Simulation summary

Formula; Space group; Theory; Energy of mixing from Pt and Pd in the Fm-3m structure [meV/atom]
L10 PdPt; P4/mmm; WC; -31.27